Computed values

Q: What does r²SCAN+rVV10 give for CuMg12Zn2MoTe16 in I-42m?
A: The volume is 32.1 Å³ per atom.